Computed values

Pca2₁ Hf0.5Zr0.5O2 with 3.12% Sr on cation sites, compensated by vacancies on 1.56% of O sites, (001) film, ε_xx = ε_yy = +2%, single SQS cell (Zr16Hf15SrO63)
functional: r²SCAN+rVV10
effective coordination number of Sr: 6.4
mean bond length of Sr: 2.462 Å
effective coordination number of Hf: 6.5
mean bond length of Hf: 2.139 Å
effective coordination number of Zr: 6.5
mean bond length of Zr: 2.154 Å

Pca2₁ HfO2 with 3.12% Sr on cation sites, compensated by vacancies on 1.56% of O sites, (001) film, ε_xx = ε_yy = -1%, single SQS cell (Hf31SrO63)
functional: r²SCAN+rVV10
effective coordination number of Sr: 6.2
mean bond length of Sr: 2.425 Å
effective coordination number of Hf: 6.7
mean bond length of Hf: 2.121 Å
effective coordination number of O: 3.4
mean bond length of O: 2.121 Å